DFT results

amorphous indium gallium zinc oxide with an atomic ratio of In:Ga:Zn = 2:1:3, Zn atom (bonded to 4 O; 3.72 Å from the defect) (the lower in shift of 2 such) at an O vacancy (charge +2; the missing O was bonded to 2 In and 2 Zn; nearest metals In at 2.3 Å, In at 2.6 Å, Zn at 2.7 Å, Zn at 3.0 Å and Zn at 3.1 Å); r2SCAN (remark: not checked against measurements; a learned potential made the glass; without the cell's charged background, about 0.2 eV higher per unit of positive charge; with the core hole its sign may differ); initial-state Zn 1s core-level shift (CLS) from the mean Zn binding energy in the defect-free film: 0.08 eV; defect-induced initial-state shift in the Zn 1s binding energy of the same atom: 0.09 eV
HfZrO₄ (Pc), Sr_Hf-V_O associate, polar orthorhombic phase, Hf and Zr in alternate (001) planes, charge +1, spin 1/2, on the O site with 2 Hf and 1 Zr at a mean 2.11 Å, about C1 symmetry, nucleus: O with 2 Zr at 2.07 to 2.09 Å, 1 O at 2.20 Å, 1 Sr at 2.65 Å and 1 Hf at 2.83 Å, with the most spin; HSE06 (remark: this charge is never the stable one); atomic p spin population ρ_p (PAW sphere): 0.412 electrons
O_i point defect near the interface of a-Al₂O₃ on a-InGaZnO₄, 1.5 Å into the amorphous InGaZnO4 from interface 2, bonded to 1 In + 2 O at charge +2, bonded to 1 Al + 1 Ga + 1 In + 1 Zn at charge -2; r2SCAN (remark: one site in one model; its depth differs with its charge; the same calculation in HSE06 missed its lab check); effective electron correlation energy, U_eff, of the defect in charge state 0: 0.06 eV
hydroxylated monoclinic ZrO₂(1̄11) surface (4.5 bridging OH/nm²), N atom (bonded to 2 C and Zr; one of 2 alike) of intact adsorbed Zr(NEtMe)4, coverage 0.75 per nm²; HSE06 ΔSCF on r2SCAN+rVV10 geometries (remark: not checked against measurements; a bond of the surface opens); ΔBE(N 1s) vs. N bonded to 2 C and Zr in Zr(NEtMe)4(g): -0.53 eV
polar orthorhombic (Pca21) HfO₂ with Ce on 12.5% of the cation sites, (111) film at -2% biaxial strain, one quasi-random Hf28Ce4O64 cell, uniform polarization reversal through the tetragonal structure; r2SCAN+rVV10 (remark: not checked against measurements; the tetragonal structure is distorted); activation barrier for ferroelectric switching: 53.1 meV per formula unit; end-point energy difference of the switching path (final minus initial) at fixed dopant arrangement: 11.5 meV per formula unit; P_s along c (ΔP/2): 52.4 μC cm⁻²; spontaneous polarization in the film thickness direction: 31.2 μC cm⁻²
scission of SiH₃N(CH₃)₂* into N(CH₃)₂* and SiH₃* on Si-terminated MoSi₂ (112) in its tetragonal form, precovered with 8.1 CO per nm², 1.24 nm² cell; RPBE//rev-vdW-DF2 (remark: the layer has a lower arrangement that the search missed; the surface itself rearranges; counts from the reactant's rearranged layer; the top may be too high, as its layer is in a higher form than the reactant's; may include a further rebuilding of the surface); E_TS relative to the gas-phase reactant: 3.87 eV
4-layer stack of BN in Ab Bc Ab Bc stacking, sites lettered from the bottom, anions in capitals; optB86b-vdW (remark: not checked against measurements; this method probably binds layers somewhat too strongly); interlayer adhesion energy per interface: 25.34 meV/Å²
BAs (F-43m) with Te replacing 1.56% of the As atoms (5.7×10²⁰ cm⁻³), periodic array of neutral dopants, at the undoped r2SCAN lattice, no spin-orbit coupling; TASK on r2SCAN geometries (remark: the same calculation in HSE06 missed its lab check); computed E_g(charged) − E_g(neutral) for the undoped host with as many extra electrons in jellium: -0.010 eV; optical mass of the pristine host at the same free-electron density with compensating jellium: 0.312 m_e; unscreened plasma frequency of the undoped host with the same number of electrons in a jellium background: 1.59 eV
low-cristobalite SiO₂(101) (single-silanol coverage: 4.9 nm⁻²), band of the symmetric C-H stretch of CH3 bonded to Si (3 modes per cell) at the reacting site before the step O-SiMe3* + GaMe3 → O-GaMe2* + SiMe4 (earlier: SiMe3(NMe2) binds at O-H and loses NMe2 as HNMe2), 1.6 nm² cell; PBEsol; average bond length for the stretching mode: 1.104 Å
monoclinic HfO2 (P21/c), S on O's site next to interstitial H, charge 0, spin 1/2, on the O site with 3 Hf at a mean 2.08 Å, about C1 symmetry, nucleus: H with 1 S at 1.84 Å and 2 Hf at 1.98 to 2.36 Å, part of the defect and with the most spin; DD-PBE0 on HSE06 geometries (remark: this charge is never the stable one); isotropic component of the ¹H hyperfine tensor: 627 MHz; ¹H dipolar hyperfine coupling T (A∥ = a_iso + 2T): 7.97 MHz; Voronoi spin population of the atom: 0.366 electrons
interstitial carbon near the 4H-SiC(11̄00)/SiO₂ interface, 1.0 Å into the amorphous SiO2 from interface 1, bonded to 1 C + 1 O at charge +2, bonded to 1 O at charge -2; HSE06 (remark: one site in one model; its rebonding leaves an atom further out short of a bond; this method missed its lab check); C1̄3 isotropic hyperfine constant (A_iso) on the maximum-spin atom, charge state +1: 107.7 MHz
amorphous In-Ga mixed oxide with a molar In-to-Ga ratio of 1:2, O atom (bonded to 3 Ga; 2.95 Å from the defect) at interstitial H (charge -1; as a hydroxyl; nearest metals Ga at 2.4 Å, Ga at 2.6 Å, In at 2.7 Å, Ga at 2.9 Å and In at 2.9 Å); HSE06 on r2SCAN geometries (remark: such values missed their lab check; a learned potential made the glass; metals trap two of the electrons, and in HSE06 such forms are almost never as stable as charge +1; includes a lasting rearrangement of the glass); C_Q(¹⁷O): 5.36 MHz
antimony replacing a dangling-bond silicon atom back-bonded to three silicon atoms close to the Si(001)–Al₂O₃ interface, 0.9 Å into the Si from interface 1, the upper (001) face of Si against Al2O3; HISS (remark: one site in one model; shallow levels aren't counted); charge state of lowest formation energy over the whole Si band gap: 0.00 e
α-In₂Se₃-type single layer of AlInSeTe₂ whose five atomic planes run Te, Al, Se, In, Te from the bottom up, the polar form is the one with its fourfold metal below, uniform polarization reversal at fixed lattice, at the transition state; r2SCAN+rVV10 (remark: not checked against measurements); smallest Al-Se separation for Al atoms having 6 neighbors: 2.47 Å; longest Al–Se contact around Al in 6-fold coordination: 3.27 Å; smallest Al-Te separation for Al atoms having 6 neighbors: 2.72 Å; longest Al–Te contact around Al in 6-fold coordination: 2.74 Å; In–Se bond length at 4-coordinated In: 2.52 Å; smallest In-Te separation for In atoms having 4 neighbors: 2.79 Å
Li atom occupying an Ru site in amorphous Ru₅₀Zr₅₀, mean over sites; RPBE on r2SCAN geometries (remark: the same calculation in r2SCAN missed its lab check; a learned potential made the glass; some hops end in hardly any well; sites were chosen for an easy hop of the host's atom); E_a(vacancy hop) − E_a(Ru self-hop), from barrier difference minus vacancy binding: -0.32 eV
amorphous In-Ga-Zn oxide (In:Ga:Zn = 1:3:6), O atom (of a hydroxyl; neighbours Ga at 1.89 Å (which has 4 O), Zn at 2.14 Å (5 O), In at 2.27 Å (5 O); H at 1.005 and 2.28 Å; 1.0 Å from the defect) at two interstitial H from a split H2 (charge 0; as one H on metal and a hydroxyl; the metals nearest to either H are Zn at 1.7 Å, Zn at 1.8 Å, Ga at 2.3 Å, Zn at 2.5 Å and In at 2.7 Å); HSE06 ΔSCF on r2SCAN geometries (remark: a learned potential made the glass); O 1s core-level binding energy shift relative to the O average in the defect-free film: 1.83 eV